Calculated properties

## Zn2InPN4 (Pmn21)
DFT-HSE06 results
volume: 11.5 Å^3/atom

## Er2CTe (R-3m)
r²SCAN+rVV10 results
volume: 21.2 Å^3/atom